Simulation summary

We ran DFT (r2SCAN) on Zn3Pd4Co (I4/mmm, no. 139) and found that its rigidity modulus is 56 GPa and its E is 152 GPa. When ReNbBiO6 (Pna2_1, no. 33) is calculated with hybrid DFT (HSE06), the mean atomic volume is 13 Å3/atom. We ran hybrid DFT (HSE06) on MnTiO(PO4) (C2/c) and found that its mean AM spin splitting at the HSE06 level is 0.012 eV. We ran PBEsol+DMFT at 600 K with a fixed double counting, paramagnetic on CrP (Pnma, no. 62) (double counting: fixed, bands: pbesol, kelvin: 600) and found that its band gap of the paramagnetic state from DMFT is 0.0 eV, its correlation-induced mass enhancement calculated with DMFT is 3.60, its coefficient of the T-linear electronic heat capacity per formula unit in DMFT is 23.5 mJ/(mol K²), its largest screened local moment along one axis from paramagnetic DMFT is 1.60 μ_B and its largest unscreened (instantaneous) local moment along one axis within DMFT is 2.49 μ_B. When PdNi3Cr3 (Cmcm, no. 63) is calculated with DFT (r2SCAN), the density is 8.48 g/cm3 and the N(E_F) is 0.76 per eV per atom. We ran r2SCAN+U+rVV10 on VSnGa2O4 (P2/c, no. 13) and found that its E_f is -1.9 eV per atom. We ran DFT (r2SCAN) on TaSnLaO6 (P2_1/c, no. 14) and found that its density is 7.43 g/cm3, its formation energy ΔE_cp relative to the most competing phases is 7 meV per atom and its cohesive energy is 6.54 eV per atom. When RuNiTe4 (P-1, no. 2) is calculated with DFT (r2SCAN), the total magnetic moment per atom is 0.0 μB/atom. When Ba3As2O8 (R-3m, no. 166) is calculated with hybrid DFT (HSE06), the total magnetic moment per atom is 0.0 μB/atom. We ran r2SCAN+U on CuBaO2 (P4_2/mmc, no. 131) and found that its mean atomic volume is 15 Å3/atom. When Fe5AsN4 (I-4) is calculated with r2SCAN+rVV10, the density is 5.72 g/cm3, the formation energy ΔE_cp relative to the most competing phases is 103 meV per atom, the cohesive energy is 4.76 eV per atom and the N(E_F) is 0.49 per eV per atom. We ran DFT (r2SCAN) on DyYbHf (Pmmn) (remark: 4f moments left out; the magnetic order is undecided) and found that its site magnetic moment (max.) is 0.14 μ_B, its net magnetization is 0.01 T and its absolute spin polarisation at the Fermi level is 10 %. When Ga2Co3Fe3 (Pmmm, no. 47) is calculated with DFT (r2SCAN), the density is 8.55 g/cm3, the formation energy ΔE_cp relative to the most competing phases is 61 meV per atom, the cohesive energy is 4.39 eV per atom and the N(E_F) is 0.36 per eV per atom. We ran r2SCAN+U on CaYNiF7 (P21/m) and found that its density is 4.08 g/cm3 and its formation energy ΔE_cp relative to the most competing phases is 58 meV per atom. We ran DFT (r2SCAN) on Co2Nb2BaAs4 (Amm2, no. 38) (remark: the magnetic order is undecided) and found that its site magnetic moment (max.) is 1.30 μ_B, its net magnetization is 0.00 T, its absolute spin polarisation at the Fermi level is 0.00 % and its E(lowest non-FM order) − E(FM) is -1 meV per magnetic atom. When GaRhYSb3 (C2/m, no. 12) is calculated with r2SCAN+rVV10, the mean atomic volume is 23 Å3/atom.